Simulation summary

When the Se_N substitutional at a three-Ga-backed N dangling-bond site near a Si$_{3}$N$_{4}$/polar-face GaN interface (d = 1.1 Å into GaN, interface 2: N-polar GaN(000$\bar{1}$)/Si$_{3}$N$_{4}$) is calculated with hybrid DFT (HSE06) (remark: one site in one model; a metastable level; the defect moves or rebonds away from this site; the carrier is trapped on other atoms nearby; its depth differs with its charge; this method missed its lab check), the transition level above valence band of GaN (+2/+1) is 1.56 eV.